| compound | case | functional | nearest-neighbor Ni-O distance (charge state -2) [Å] | displacement of Ni from the lattice site in charge state -2 [Å] |
|---|---|---|---|---|
| rutile titanium(IV) oxide | substitutional Ni on the Ti site (NiTi) | r²SCAN | 2.01 | 0.00 |